Computed values

With r2SCAN meta-GGA, we obtain for LiAc₄HgGe₂ (R3̄m, No. 166) (uniaxial [0001] strain of +3%) a density of states within about 0.2 eV of the Fermi level of 0.867 states/eV per atom.
Calculations on MnFe2Co4Ni5 (Pmmm) (+3.6% uniaxial strain along [001], other dimensions held) with r2SCAN+rVV10 yield a density of states within about 0.4 eV of the Fermi level of 0.705 states/eV per atom, a spin polarisation near the Fermi level of -55.52 % and a largest spin moment on one atom of 3.322 μB.
With r2SCAN meta-GGA, we obtain for CuAl3 (Cmmm) a density of states within about 0.2 eV of the Fermi level of 0.336 states/eV per atom and a mean Fermi velocity of 10.59 10⁵ m/s.
With WC, we obtain for Zn₃S₂Se (I4̄m2, No. 119) ((001) biaxial strain, ε = -1.5%) a mean electron effective mass of 0.14 m_e.